1. eta-Sn4Au (Ccce): SCAN (remark: doubtful) density of states within about 0.2 eV of the Fermi energy 0.434 states/eV per atom
2. BaTiS3 (P3m1): optB88-vdW m_h* (harmonic average over directions) 0.971 m_0, G_VRH 10.86 GPa, VRH Young's modulus 30.79 GPa, C11 76.52 GPa, C12 68.47 GPa